Simulation summary

the gas-phase ion-pair dissociation e⁻ + TaClBr2 → TaClBr⁺ + Br⁻ + e⁻ was studied in ωB97M-V//ωB97X-D3(BJ) (remark: not checked against measurements; a ground state's spin is unsure), where its thermochemical threshold energy at 0 K equals 8.46 eV.

A Ga atom (bonded to 4 O; 3.01 Å from the defect) at an O vacancy holding two H (charge +2; as one H on metal and a hydroxyl; the missing O was bonded to 1 In, 1 Ga and 2 Zn; nearest metals In at 1.8 Å, Zn at 2.0 Å, Zn at 2.2 Å, Ga at 2.4 Å and Zn at 3.6 Å) in amorphous InGaZnO_x (In/Ga/Zn molar ratio 2/1/1) was studied in r2SCAN (remark: such values missed their lab check; a learned potential made the glass; the sign means little, as η is near 1), where its quadrupole coupling C_Q of ⁷¹Ga equals -8.9 MHz and its field-gradient asymmetry η equals 0.95.

the second transition state in the aqueous cleavage of the Si-O bond of SiF3-OSi(NH2)3 (a cluster model of silicon oxynitride) by F⁻ (3 further explicit waters, etchant at 1 mol/L, associative path; at this point: Si-O forms) was studied in ωB97M-V/SMD//B3LYP-D4, where its Si-O Wiberg bond order (bond to the leaving group) equals 0.66, its intrinsic atomic orbital charge on the central Si equals 2.02 e, its intrinsic atomic orbital charge on the leaving O equals -1.02 e and its Si-O Wiberg bond order (forming bond) equals 0.09.

Within RPBE, Mo substituting for Si at the coincidence interface of tetragonal MoSi2(110) with Ti(0001) (one antisite per 0.71 nm² of interface, 4:9 surface-cell match, rotation angle 0.1°, Ti under 2.8% and 2.5% in-plane strain) (remark: not checked against measurements; an idealized interface, with no sites tried inside the Ti; a lower, rearranged form isn't counted) is found to have a segregation energy from a substitutional site in bulk MoSi2 (negative if bound) (most stable site) of -2.13 eV.

Within r2SCAN-D4//ωB97X-D3(BJ), an intermediate of the gas-phase ligand exchange Ru(Me-amd)2(CO)2 + Si2H6 → RuH(Me-amd)(CO)2 + CH3NC(CH3)N(CH3)SiH2SiH3 (singlet, with both the old and the new bonds; Me-amd: N,N'-dimethylacetamidinate) (remark: not checked against measurements) is found to have an enthalpy at 298 K relative to the separated reactants of 0.3 kJ/mol.

an isolated pair of neutral Zn and As atoms (lowest electronic state found, head-on collision, by centre-of-mass energy) was studied in scalar-relativistic ωB97M-V (remark: not checked against measurements), where its distance of closest approach (at 1000 eV) equals 0.575 Å and its distance of closest approach (at 3000 eV) equals 0.4003 Å.

Within r2SCAN+rVV10, w-GaN:Sc with Sc at 16.7% of cation sites, located in every other (0001) cation plane (Ga40Sc8N48 periodic cell, no epitaxial constraint, relaxed lattice) (remark: not checked against measurements) is found to have an electromechanical coupling kt² of 3.5 %.

Within harmonic transition-state theory on RPBE//rev-vdW-DF2, the dissociation of adsorbed CF2C(O)CHC(CF)O into adsorbed CC(O)CHC(CF2)O and F on Cu(111) is found to have a log10 of the forward rate constant in s⁻¹ (200 °C) of 7.1, a log10 of the forward rate constant in s⁻¹ (300 °C) of 8.2, a log10 of the forward rate constant in s⁻¹ (400 °C) of 9.1 and a log10 of the backward rate constant in s⁻¹ (300 °C, per site at unit coverages) of 6.2.

Within transition-state theory on r2SCAN+rVV10, tricarbonyl(trimethylenemethane)ruthenium adsorbed on a full inhibitor layer of 1,3-dimethylimidazol-2-ylidene (bound by IMe + H* → C5H9N2*; 0.7 per nm²) on amorphous SiO2 with 4.1 OH per nm² (1.45 nm² cell, gas at 10 Pa) (remark: not checked against measurements; one patch of a glass that a learned potential made; the slab has a lower form; with estimated vibrations) is found to have a log10 of the equilibrium fractional coverage by the intact molecule, ignoring reactions (250 °C) of -7.6.

A Cl atom (bonded to Si of the surface; one of 2 alike) of intact adsorbed InCl3 on clean Si(100)-p(2×2) with buckled dimers (coverage 0.85 × 10¹⁴ cm⁻²) was studied in PBEsol ΔSCF on r2SCAN+rVV10 geometries (remark: not checked against measurements; partly dissociated, with a bond stretched by over 18%; at best metastable, as a reacted form is lower), where its core-level Cl 2p3/2 binding-energy shift (relative to Cl bonded to In in gaseous InCl3) equals -1.90 eV.

Within r2SCAN+rVV10, AsH3 on am-HfO2 with a surface OH concentration of 6.7×10¹⁴ cm⁻² (molecular adsorbate, areal density 0.84 nm⁻²) (remark: one small patch, and a learned potential made the glass) is found to have a deformation energy of the surface of 0.05 eV, a deformation energy of the adsorbate of 0.01 eV, an interaction energy of the deformed adsorbate and surface of -0.59 eV, a nonlocal dispersion term of the adsorption energy of -0.26 eV, a zero-point energy change on adsorption of 0.04 eV and a highest harmonic wavenumber of the adsorbate of 2230 cm-1.

Within ωB97M-V without VV10//ωB97X-D3(BJ), gaseous IF4 (name: iodine tetrafluoride) is found to have a dipole moment of 1.39 D.

a pair of neutral Li and Ba atoms in vacuum (lowest state identified, spin-unrestricted SCF) was studied in scalar-relativistic MP2 (remark: less sure, as one determinant describes the pair poorly; unlike r2SCAN's), where its net number of unpaired spins (0.5 Å apart) equals 1.

hexagonal close-packed Zn ((10-10) surface orientation, [-12-10] transport direction, no grain boundaries, purely diffuse surface scattering) was studied in r2SCAN + a Boltzmann size-effect model, where its thin-film resistivity at 295 K (5 nm thick) equals 11.9 μΩ cm, its thin-film resistivity at 295 K (10 nm thick) equals 9.95 μΩ cm and its thin-film resistivity at 295 K (20 nm thick) equals 8.68 μΩ cm.

Within rev-vdW-DF2, the dissociation of star-shaped C4* into CCC* and C* on Rh(211) (star-C4: three bare carbon atoms around a fourth) is found to have a C-C distance in the transition state (breaking bond) of 1.85 Å, a magnitude of the transition state's imaginary frequency (rigid slab) of 389 cm-1, a net Bader charge on the adsorbate in the transition state of -1.14 e and a zero-point correction to the forward barrier of -0.06 eV.

Within HSE06 (partly with r2SCAN force constants) + T-matrix and Boltzmann transport, a Nb(C) center in 3C-SiC (q = +1, Nb relaxed off-site, no electron–phonon scattering, defect density 1e20 cm⁻³, T = 300 K, relaxation time approximation) (remark: the same calculation in r2SCAN missed its lab check on dopants that give free carriers; the defect's scattering is probably a little low; may not be converged in the phonon mesh; from a small supercell, whose images affect the defect strongly) is found to have a phonon frequency (below which 50% of the heat is carried) of 1.9 THz and a phonon mean free path (below which 50% of the heat is carried) of 3200 nm.